When AlInN2 [P4/mmm] is calculated with r²SCAN, the ΘD (elastic) is 698.4 K. When Y2FeNiGe4 [Amm2, No. 38] is calculated with PBEsol, the ΘD (elastic) is 291.4 K. We ran MACE-MPA-0 (machine-learned potential) on ordered Sr0.5Ca0.5Ge2O5 [P1, No. 1] and found that its ΘD (elastic) is 380.4 K. When LuAu3 [Pmmn, No. 59] is calculated with HSE06, the ΘD (elastic) is 185.2 K. We ran PET-OMat-S (machine-learned potential) on TiWCo6Al4 [Pmmm, No. 47] and found that its ΘD (elastic) is 451.3 K. We ran PBEsol on V4WRu [Cmmm] and found that its ΘD (elastic) is 471.8 K. We ran PBEsol on Rh2CoSe6 [C2/m, No. 12] and found that its ΘD (elastic) is 350.1 K. We ran PBEsol on AcHO2 [P21/m, No. 11] and found that its ΘD (elastic) is 288.0 K. When Ta4ReMo2Ir [Pmmm] is calculated with r²SCAN, the ΘD (elastic) is 363.0 K. We ran MACE-MPA-0 (machine-learned potential) on ordered Cs0.5K0.5NaSe [P21/m, No. 11] and found that its ΘD (elastic) is 188.8 K. We ran PBEsol on Ir3Zn [P-6m2, No. 187] and found that its ΘD (elastic) is 375.7 K. When ordered Nb3Se0.25S0.75 [Fm-3, No. 202] is calculated with SevenNet-l3i5 (machine-learned potential), the ΘD (elastic) is 333.6 K. When LaYSc2Zn2In2 [P-4m2] is calculated with r²SCAN, the ΘD (elastic) is 259.9 K. When LiTaO2 [P63/mmc, No. 194] is calculated with PBEsol, the ΘD (elastic) is 538.8 K. When Cs2SnHg2Te4 [C2/m, No. 12] is calculated with PBEsol, the ΘD (elastic) is 133.6 K. We ran PBEsol on Y3Pt2Si3 [Cmcm] and found that its ΘD (elastic) is 363.4 K.